DFT results

| formula | system | functional | effective coordination number (ECN) of O | mean bond length at O sites [Å] |
|---|---|---|---|---|
| P42/nmc-phase Hf0.5Zr0.5O2 whose cation sites are 6.25% Gd and whose O sites are 1.56% vacant, the vacancies compensating the dopant | film constrained in plane to the (001) net of the polar phase, biaxially strained by 0%, own lowest-energy orientation, alloy modeled by one Hf15Zr15Gd2O63 SQS | r2SCAN+rVV10 | 3.3 | 2.145 |